We ran DFT-LDA on Cl substituting for F (ClF) (site 2 of 6) in Ba₂TiOF₆ (Cc, no. 9) (on 1 of 24 sublattice sites) and found that its substitutional energy is 2.79 eV.

When Cl substituting for C (ClC) (site 1 of 2) in Ti₆C₃N₂ (C2/m, no. 12) (on 1 of 9 sublattice sites) is calculated with r2SCAN meta-GGA, the average DOS within approximately ±0.4 eV of the Fermi level is 0.362 states/eV per atom.

We ran r²SCAN+SOC on the (100) surface of Sc2In2GaN5 (C2/m) (9.2 Å film) and found that its E_surf is 2.74 J/m2.

We ran DFT-LDA on a neutral Cu vacancy (VCu) in Ag₇Cu (Cmmm, no. 65) (32-atom simulation cell, Ag-rich chemical potentials) (remark: doubtful: it includes the strain energy of another functional's geometry) and found that its defect formation energy is 1.23 eV.

When the (10-10) surface of CaCu2Al (P63/mmc) (3.6 Å film) is calculated with r2SCAN meta-GGA, the average DOS within approximately ±0.2 eV of the Fermi level is 0.484 states/eV per atom.

We ran SevenNet-l3i5 (machine-learned potential) on ordered Cd₀.₂Hg₀.₈S₀.₅Se₀.₅ (Cm, no. 8) and found that its enthalpy of formation is -0.26 eV/atom.

We ran r2SCAN meta-GGA on the ZnRhF₆(101̄0) surface (R3̄, no. 148) (5.8 Å thin film) and found that its ionisation energy is 8.44 eV.

We ran HSE06 hybrid DFT on the CrPd₄(110) surface (I4/m, no. 87) (4.3 Å thin film) (remark: not the ground state) and found that its theoretical band gap E_g is 0.00 eV.

When YInO3 (Pnma) is calculated with HISS, the theoretical minimum vertical band gap is 5.212 eV.

We ran HSE06 hybrid DFT on Nb substituting for As (NbAs) in TaAs (I4₁md, no. 109) (on 1 of 18 sublattice sites) and found that its theoretical E_gap (HOMO-LUMO) is 0.000 eV.

We ran r²SCANh on ordered AgAl₀.₇₅Ga₀.₂₅Se₂ (P1, no. 1) (remark: doubtful: it includes the strain energy of another functional's geometry) and found that its ΔE_mix vs. Pna21 AgAlSe₂ and Pna21 AgGaSe₂ is 0.541 meV atom⁻¹.

We ran GGA-PBEsol on neutral interstitial H (Hᵢ) in Ti₅C₃P₂ (R3̄m, no. 166) (40-atom supercell) and found that its average DOS within approximately ±0.4 eV of the Fermi level is 0.402 states/eV per atom.

We ran r2SCAN meta-GGA on P substituting for Se (PSe) in Pt₃Bi₂Se₂ (I2₁3, no. 199) (on 1 of 8 sublattice sites) and found that its substitutional energy is 0.07 eV.

We ran Hartree-Fock on ordered SrHf₀.₇₅Ti₀.₂₅O₃ (P1̄, no. 2) and found that its theoretical largest energy gap near the Fermi level is 13.40 eV and its theoretical E_gap (HOMO-LUMO) is 13.40 eV.

When a (101̄0) slab of PdAuSb₂ (ca. 15 Å thick, outermost antimony exchanged for bismuth) is calculated with GGA-PBEsol, the average nearest-neighbor distance ⟨d_NN⟩ is 2.731 Å, the geometric thickness (center to center of the outermost atoms) is 13.36 Å and the distance from a substituent to the closest unsubstituted atom of the slab is 2.788 Å.

When Ru₂AgCu₃ (Amm2, no. 38) is calculated with r2SCAN meta-GGA, the a-axis lattice constant is 4.453 Å, the unit-cell edge length b is 2.514 Å, the cell parameter along the c axis is 14.35 Å, the crystal density is 10.35 g/cm^3, the average nearest-neighbor distance ⟨d_NN⟩ is 2.514 Å and the minimum atomic pair distance r_min is 2.514 Å.

When Ca substituting for Mg (CaMg) in Li₂MgCl₄ (Cmmm, no. 65) (on 1 of 4 sublattice sites) is calculated with PET-OMat-S+D3(BJ) (machine-learned potential), the substitutional energy is -1.26 eV.

We ran DFT-LDA on VCr₃Pt₁₂ (Im3̄m, no. 229) and found that its average DOS within approximately ±0.4 eV of the Fermi level is 0.994 states/eV per atom, its spin polarisation in the vicinity of the Fermi level is 54.61 %, its modulus of rigidity (Hill average) is 129.0 GPa, its E_VRH is 336.9 GPa, its highest Gamma-point phonon wavenumber of the calculated cell is 221.6 cm^-1 and its largest on-site spin moment is 2.687 μ_B.

When Cd substituting for Fe (CdFe) in tetragonal Fe₂B (I4/mcm, no. 140) (on 1 of 16 sublattice sites) is calculated with r2SCAN meta-GGA, the average DOS within approximately ±0.4 eV of the Fermi level is 0.438 states/eV per atom, the spin polarisation in the vicinity of the Fermi level is -43.81 %, the total magnetization of the cell is 34.4 μ_B and the largest on-site spin moment is 2.616 μ_B.

When BaMn₃As₃ (P6₃/m, no. 176) is calculated with r2SCAN meta-GGA (remark: doubtful: it relaxed to a cell whose proportions differ from the given one's by over 8%), the polycrystalline transverse sound velocity is 1.930 km/s and the θ_D^el is 225.9 K.

When Zr₅Cu₂Ga (I4/mmm, no. 139) is calculated with vdW-DF2, the average DOS within approximately ±0.4 eV of the Fermi level is 0.850 states/eV per atom.

When Ca₂Pt₄CuSi₃ (P4̄m2, no. 115) is calculated with GGA-PBEsol, the average DOS within approximately ±0.4 eV of the Fermi level is 0.507 states/eV per atom.

We ran r2SCAN meta-GGA on a neutral Ge vacancy (VGe) in PdNi₃GeSi₃ (Pm, no. 6) (32-site supercell, all Δμ = 0 relative to the elemental phases) and found that its defect formation energy is 1.16 eV.

We ran PET-OMAD-S (machine-learned potential) on Cs₈AgAu₃Bi₄ (C2/m, no. 12) and found that its modulus of rigidity (Hill average) is 2.87 GPa, its E_VRH is 8.00 GPa, its highest Gamma-point phonon wavenumber of the calculated cell is 166.9 cm^-1, its ΔE_mix vs. Cmcm Cs₂AuBi and Cmcm Cs₂AgBi is 0.384 meV atom⁻¹, its Poisson's ratio from the Hill-averaged bulk and shear moduli is 0.392 and its polycrystalline P-wave velocity is 1.584 km/s.